DFT results

LaCoBC in Cc
functional: r²SCAN
formation energy referenced to the Cc phases of LaCoC$_2$ and LaCoB$_2$: -14.61 meV atom⁻¹